First-principles data

[DFT-PBE] cubic Li₂ZnGe (space group F4̄3m), (110) face, 4.3-Å-thick slab (remark: doubtful): DOS within ~0.2 eV of E_F = 0.125 states/eV per atom
[GFN1-xTB (tight binding)] orthorhombic SnSi₂Ge₃ (space group Cmc2₁): isotropic shear modulus μ (Hill approximation) = 33.55 GPa, modulus of elasticity (Hill average) = 87.70 GPa, highest Γ-point phonon frequency of the simulation cell = 352.6 cm^-1, E_mix (ref. SiGe and SnGe, both P63mc) = -45.87 meV per atom, Poisson's ratio (Hill) = 0.307, empirically predicted hardness H_V = 5.066 GPa
[PBE+D4] orthorhombic Ba₃P₄ (space group Fdd2): calculated smallest valence-to-conduction band gap at the same k-point = 0.538 eV
[PET-OMat-S (machine-learned potential)] O1-lithium titanium disulfide, (101̄0) face, 8.8-Å-thick slab: surface energy σ = 0.5 J/m2
[DFT-PBEsol] InAl3N4 (space group P3m1), (11-20) surface, 6.4 Å film: valence band maximum below the vacuum level = 5.5 eV
[HSE06@PBE] Ta2O5 (space group C2/m), (001) surface, 13.8 Å film: valence band maximum below the vacuum level = 7.6 eV
[DFT-PBE] monoclinic YScTaNbO₈ (space group P2) (remark: doubtful: it includes the strain energy of another functional's geometry): enthalpy of formation = -3.2 eV per atom
[DFT-PBE] tetragonal TiPdZn₂ (space group P4/mmm), (110) face, 4.2-Å-thick slab (remark: doubtful: it includes the strain energy of another functional's geometry): surface energy σ = 1.2 J/m2
[DFT-PBE] Al5P4As (space group I-4): enthalpy of formation = -0.6 eV per atom
[DFT-r2SCAN] tetragonal HfSnO₄ (space group I4₁md), Vac_O⁰ (next to 2 Hf and 1 Sn), calculated in a cell of 24 atoms: average outward movement of the atoms coordinating the defect site = -0.053 Å, maximum host-atom displacement Δr_max = 0.683 Å
[DFT-r2SCAN] triclinic InGa₂Al₃As₂P₄ (space group P1) (remark: doubtful): average electron effective mass = 0.36 mₑ
[DFT-PBE] MnP-type tungsten monophosphide (space group Pnma), (100) face, 11.4-Å-thick slab: surface energy σ = 2.2 J/m2
[r2SCAN+rVV10] rhombohedral ordered Sc₀.₅In₀.₅ZrN₂ (space group R3m), In_Zr⁰ (site 1 of 2), calculated in a cell of 32 atoms: DOS within ~0.4 eV of E_F = 0.164 states/eV per atom
[DFT-PBE] rhombohedral Ca₂SiCO₆ (space group R32), Mg_Ca, substitution level 1/8: substitution energy = 1.5 eV
[DFT-PBEsol] orthorhombic TiNbSi₄ (space group F222): DOS within ~0.4 eV of E_F = 0.269 states/eV per atom
[DFT-PBEsol] Ba2Mg (space group I4/mcm): C33 = 25.82 GPa, C44 = 11.23 GPa
[HSE03] Al2SeS, neutral Al-on-Se antisite in a sheet, 36-atom cell (remark: doubtful): valence band maximum below the vacuum level = 4.8 eV
[HSE03] chromium thiobromide (CrSBr), free-standing 2D crystal: largest single-site spin moment (m_max) = 3.118 Bohr magnetons
[DFT-PBE] antifluorite disodium selenide (space group Fm3̄m), (110) face, 9.7-Å-thick slab: surface energy σ = 0.3 J/m2
[DFT (LDA)] orthorhombic PdNiSi₂ (space group Pmn2₁), (010) face, 16.1-Å-thick slab (remark: doubtful: it includes the strain energy of another functional's geometry): surface energy σ = 2.1 J/m2
[DFT-PBEsol] tetragonal Al₃As₂Bi (space group I4̄m2): bulk modulus = 61 GPa
[GFN1-xTB (tight binding)] trigonal ordered Sn₀.₂₅Si₀.₂₅Ge₀.₅ (space group P3m1): highest Γ-point phonon frequency of the simulation cell = 327.7 cm^-1, E_mix (ref. SnSi₃ and SnGe₃, both P3m1) = -76.76 meV per atom
[DFT-PBEsol] orthorhombic ordered Al₀.₅In₀.₅GaNAs (space group Pmm2), Hg_Ga (site 1 of 4), x_Hg = 25%: DOS within ~0.4 eV of E_F = 0.202 states/eV per atom
[GFN1-xTB (tight binding)] monoclinic B₈N₇P (space group Pm), Si_B (site 6 of 8), x_Si = 12.5% (remark: doubtful: it relaxed to a cell whose proportions differ from the given one's by over 8%): DOS within ~0.4 eV of E_F = 0.099 states/eV per atom
[DFT-PBE] tetragonal Ga₃AsSb₂ (space group I4̄m2), (100) face, 8.5-Å-thick slab: electron affinity χ = 4.1 eV
[r2SCAN+SOC] monoclinic ordered W₀.₅Mo₀.₅ (space group C2/m), (100) face, 4.4-Å-thick slab: electron work function = 4.5 eV
[SevenNet-0 (machine-learned potential)] KCo2SbAs (space group I4mm): volume = 22 Å^3/atom
[DFT (LDA)] hexagonal MoSSe (space group P6₃mc): average electron effective mass = 0.54 mₑ
[DFT-PBEsol] tetragonal ordered Si₀.₅Ge₀.₅ (space group I4̄m2), P_Si (next to 2 Ge and 2 Si), substitution level 1/15: substitution energy = 0.4 eV
[optB86b-vdW] tetragonal nickel monoselenide (NiSe) (space group P4/nmm), free-standing 2D crystal, 3 monolayers: electron work function = 5.0 eV
[DFT-PBEsol] triclinic PdPtSe₂S₂ (space group P1̄): volume = 21 Å^3/atom
[HSE06@PBE] trigonal ordered In₀.₇₅Ga₀.₂₅Te₀.₅Se₀.₅ (space group P3m1), Vac_Te⁰ (next to 3 Ga), calculated in a cell of 32 atoms: calculated width of the largest electronic gap close to E_F = 0.347 eV, calculated E_LUMO − E_HOMO = 0.347 eV